According to PET-OMat-S (machine-learned potential), a lutetium orthoaluminate perovskite(001) slab (10.2 Å thick film) has a surface energy of 1.62 J/m2. According to r²SCAN, CaCu₂Al₂ (P4/nmm) has a lattice constant a of 4.167 Å, a lattice constant c of 10.25 Å, a density of 4.125 g/cm³, a mean distance to the nearest neighbour of 2.609 Å and a shortest distance between two atoms of 2.436 Å. At the PET-OMat-S (machine-learned potential) level, Co2Pt2Ni3 (C2/m) shows a volume of 12.3 Å³/atom. At the PET-MAD-S 1.6 (machine-learned potential) level, Zr₃RhN (Cmcm) shows a shear modulus (Hill average) of 56.30 GPa, a Young's modulus (Hill average) of 150.1 GPa, a Poisson's ratio (Hill average) of 0.333, a longitudinal speed of sound in a polycrystal of 5.402 km/s, a transverse speed of sound in a polycrystal of 2.703 km/s and an elastic Debye temperature of 352.2 K.